Simulation summary

crystal & space group & theory & result \\
\hline
MgZnO$_2$ & R-3m, #166 & DFT (r2SCAN) & u$_{rms}$,∥c(Mg, 298 K) 0.068 angstrom; rms thermal displacement of Mg atoms normal to the c axis at 298 K 0.066 angstrom; u$_{rms}$,∥c(Zn, 298 K) 0.070 angstrom; rms thermal displacement of Zn atoms normal to the c axis at 298 K 0.073 angstrom; u$_{rms}$,∥c(O, 298 K) 0.069 angstrom; rms thermal displacement of O atoms normal to the c axis at 298 K 0.069 angstrom \\
Y$_2$Cr$_2$C$_3$ & C2/m, #12 & DFT (r2SCAN) & RMS atomic displacement (C, a axis, 298 K) 0.088 angstrom; rms displacement of C along the b axis at 298 K 0.073 angstrom; u$_{rms}$,∥c(C, 298 K) 0.074 angstrom \\
V3B4 & Immm & DFT (r2SCAN) & RMS atomic displacement (V, a axis, 298 K) 0.046 angstrom; rms displacement of V along the b axis at 298 K 0.046 angstrom; u$_{rms}$,∥c(V, 298 K) 0.045 angstrom; RMS atomic displacement (B, a axis, 298 K) 0.054 angstrom; rms displacement of B along the b axis at 298 K 0.060 angstrom; u$_{rms}$,∥c(B, 298 K) 0.056 angstrom \\
GaAlCr$_2$O$_6$ & R3, #146 & r²SCAN+U & u$_{rms}$,∥c(O, 298 K) 0.064 angstrom; rms thermal displacement of O atoms normal to the c axis at 298 K 0.060 angstrom \\
NaBaP$_3$O$_9$ & P2$_1$2$_1$2$_1$, #19 & DFT (r2SCAN) & RMS atomic displacement (P, a axis, 298 K) 0.101 angstrom; rms displacement of P along the b axis at 298 K 0.088 angstrom; u$_{rms}$,∥c(P, 298 K) 0.088 angstrom; RMS atomic displacement (O, a axis, 298 K) 0.123 angstrom; rms displacement of O along the b axis at 298 K 0.113 angstrom; u$_{rms}$,∥c(O, 298 K) 0.110 angstrom \\
Cu$_2$HgSnSe$_4$ & Pmn2$_1$, #31 & r²SCAN+rVV10 & RMS atomic displacement (Sn, a axis, 298 K) 0.113 angstrom; rms displacement of Sn along the b axis at 298 K 0.112 angstrom; u$_{rms}$,∥c(Sn, 298 K) 0.106 angstrom; RMS atomic displacement (Se, a axis, 298 K) 0.119 angstrom; rms displacement of Se along the b axis at 298 K 0.121 angstrom; u$_{rms}$,∥c(Se, 298 K) 0.113 angstrom \\
CrGeVO$_6$ & P4$_2$nm, #102 & r²SCAN+U & u$_{rms}$,∥c(Cr, 298 K) 0.049 angstrom; rms thermal displacement of Cr atoms normal to the c axis at 298 K 0.056 angstrom; u$_{rms}$,∥c(Ge, 298 K) 0.050 angstrom; rms thermal displacement of Ge atoms normal to the c axis at 298 K 0.063 angstrom; u$_{rms}$,∥c(V, 298 K) 0.052 angstrom; rms thermal displacement of V atoms normal to the c axis at 298 K 0.066 angstrom \\
Ca$_2$BiScO$_6$ & P2$_1$/c, #14 & DFT (r2SCAN) & RMS atomic displacement (Ca, a axis, 298 K) 0.083 angstrom; rms displacement of Ca along the b axis at 298 K 0.079 angstrom; u$_{rms}$,∥c(Ca, 298 K) 0.090 angstrom; RMS atomic displacement (Bi, a axis, 298 K) 0.056 angstrom; rms displacement of Bi along the b axis at 298 K 0.054 angstrom; u$_{rms}$,∥c(Bi, 298 K) 0.056 angstrom \\